DFT results

barium hafnium zirconium oxide (Ba3HfZr2O9) (space group P4/mmm), in the unit cell of Ba3HfTi2O9
functional: PBE
calculated lowest direct bandgap: 3.527 eV

Pb2 S1 Se1, freestanding sheet, +2% in-plane biaxial strain
functional: PBEsol
ionisation energy: 4.51 eV

lithium vanadium chromium oxide (LiV4Cr3O12) (space group P1)
functional: PBE+U
net spin moment: 0.75 Bohr magnetons per atom

Ga1 In1 N8 Sc2 Y4 (space group Cm), -3.6% isotropic strain within the (001) plane
functional: r²SCAN
hole effective mass (harmonic mean over directions): 0.673 m_e